DFT results

Compound & Space group & Case & Theory & Remark & Result \\
\hline
Ni3CuAl2 & P4/mmm & - & DFT-r2SCAN & doubtful: the average over energy may be far from the value at the Fermi level itself, and can even change the other way & electronic density of states near the Fermi level (within about 0.4 eV) 0.452 states/eV per atom \\
FeRu$_{3}$Zn$_{12}$ & Amm2, #38 & - & HSE12s & - & electronic density of states near the Fermi level (within about 0.4 eV) 0.196 states/eV per atom; degree of spin polarisation around E$_{F}$ 16.64 %; maximum spin magnetic moment on a single atom 3.034 μB \\
FeCo$_{3}$PtNi$_{3}$ & R$\bar{3}$m, #166 & neutral Fe vacancy (V$_{\mathrm{Fe}}$), 32-atom cell & DFT-HSE06 & - & electronic density of states near the Fermi level (within about 0.4 eV) 0.314 states/eV per atom; degree of spin polarisation around E$_{F}$ -41.40 %; maximum spin magnetic moment on a single atom 3.366 μB \\
WRh3 & P63/mmc & Sr substituting for Rh, 1 in 18 & r2SCAN+SOC & - & electronic density of states near the Fermi level (within about 0.4 eV) 0.740 states/eV per atom \\
Ta$_{5}$Mo$_{3}$ & Pmm2, #25 & neutral Mo vacancy (V$_{\mathrm{Mo}}$) (next to 4 Mo and 4 Ta), 32-atom cell & DFT-r2SCAN & - & electronic density of states near the Fermi level (within about 0.4 eV) 0.862 states/eV per atom \\
Ag$_{2}$GeSbS$_{4}$ & Pmn2$_{1}$, #31 & - & DFT-PBEsol & - & electronic density of states near the Fermi level (within about 0.4 eV) 0.221 states/eV per atom \\
BaNiRuGe$_{2}$ & I$\bar{4}$m2, #119 & substitutional Fe impurity at the Ru site (Fe$_{\mathrm{Ru}}$), 1 in 5 & HSEsol & - & electronic density of states near the Fermi level (within about 0.4 eV) 0.247 states/eV per atom \\
Sn$_{4}$Ge$_{5}$Si$_{7}$ & Cm, #8 & substitutional C impurity at the Si site (C$_{\mathrm{Si}}$) (site 1 of 7), 1 in 14 & DFT-PBEsol & - & electronic density of states near the Fermi level (within about 0.4 eV) 0.118 states/eV per atom \\
Nb2CuC & P63/mmc & neutral Cu vacancy, 32-atom cell & r2SCAN+D3(BJ)-ATM & - & electronic density of states near the Fermi level (within about 0.4 eV) 0.611 states/eV per atom \\
LaNi$_{6}$Ge$_{4}$ & P$\bar{6}$m2, #187 & substitutional As impurity at the Ge site (As$_{\mathrm{Ge}}$) (9-fold site), 1 in 12 & SOGGA & - & electronic density of states near the Fermi level (within about 0.4 eV) 0.590 states/eV per atom \\
MgRhCo$_{2}$C & Pmmm, #47 & - & DFT-r2SCAN & - & electronic density of states near the Fermi level (within about 0.4 eV) 0.530 states/eV per atom; degree of spin polarisation around E$_{F}$ -12.97 %; maximum spin magnetic moment on a single atom 1.270 μB \\
ReCoSi & P$\bar{6}$2m, #189 & - & DFT-r2SCAN & - & electronic density of states near the Fermi level (within about 0.4 eV) 0.735 states/eV per atom \\
VWMoRu & F$\bar{4}$3m, #216 & substitutional Ti impurity at the vanadium site (Ti$_{\mathrm{V}}$), 1 in 8 & DFT-r2SCAN & - & electronic density of states near the Fermi level (within about 0.4 eV) 0.880 states/eV per atom \\
Y$_{6}$VO$_{12}$ & R$\bar{3}$, #148 & neutral Li interstitial (Li$_{\mathrm{i}}$), 38-atom cell & DFT-PBEsol & - & electronic density of states near the Fermi level (within about 0.4 eV) 0.455 states/eV per atom; degree of spin polarisation around E$_{F}$ -9.28 %; M$_{tot}$ per cell 0.826 μB; maximum spin magnetic moment on a single atom 0.082 μB \\
Cu$_{3}$Co & R$\bar{3}$m, #166 & - & DFT-PBEsol & - & electronic density of states near the Fermi level (within about 0.4 eV) 1.248 states/eV per atom; degree of spin polarisation around E$_{F}$ -68.38 %; maximum spin magnetic moment on a single atom 1.307 μB \\
Pd$_{7}$Ag$_{5}$ & Pmm2, #25 & neutral Ag vacancy (V$_{\mathrm{Ag}}$) (next to 6 Ag and 6 Pd), 36-atom cell & DFT-HSE06 & - & electronic density of states near the Fermi level (within about 0.4 eV) 0.536 states/eV per atom \\
Y$_{2}$CuGa & P4/mmm, #123 & - & optB88-vdW & - & electronic density of states near the Fermi level (within about 0.4 eV) 0.745 states/eV per atom \\
Ba2Pd4As3Bi & C222 & Ag substituting for Pd (site 2 of 3), 1 in 12 & r2SCAN+SOC & - & electronic density of states near the Fermi level (within about 0.4 eV) 0.491 states/eV per atom \\
FeCo4 & P-6m2 & - & DFT-PBEsol & - & electronic density of states near the Fermi level (within about 0.4 eV) 1.332 states/eV per atom; degree of spin polarisation around E$_{F}$ -8.75 %; maximum spin magnetic moment on a single atom 1.617 μB \\
Zr$_{2}$Ta$_{4}$Mo$_{2}$Si$_{3}$Ge & C2, #5 & - & MS-PBEl & - & electronic density of states near the Fermi level (within about 0.4 eV) 0.663 states/eV per atom \\
TaWCr$_{2}$ & Fm$\bar{3}$m, #225 & neutral Cr vacancy (V$_{\mathrm{Cr}}$), 32-atom cell & r2SCAN+rVV10 & - & electronic density of states near the Fermi level (within about 0.4 eV) 0.694 states/eV per atom \\
La2ScTe2S2 & I4/mmm & neutral Te-on-S antisite, 35-atom cell & DFT-HSE06 & - & electronic density of states near the Fermi level (within about 0.4 eV) 0.436 states/eV per atom \\
Hf6InGaN & P3m1 & - & r2SCAN+D3(BJ) & - & electronic density of states near the Fermi level (within about 0.4 eV) 0.746 states/eV per atom; mixing energy relative to Hf$_{6}$In$_{2}$N and Hf$_{6}$Ga$_{2}$N in the P$\bar{3}$m1 structure 10.27 meV/atom \\
TiRh2Ni & P4/mmm & Pd substituting for Ni, 1 in 8 & DFT-PBEsol & - & electronic density of states near the Fermi level (within about 0.4 eV) 0.874 states/eV per atom \\